First-principles data

- silicon dioxide [P2<sub>1</sub>3]: HSEsol calculated band gap E<sub>g</sub> 7.6 eV; vs lab value: SiO2 (amorphous, fused silica): band gap = 9.0 eV (298 K)